Within r²SCAN-L, tetragonal Pd<sub>3</sub>Mg in No. 139 is found to have a V/N of 15.5 Å3/atom.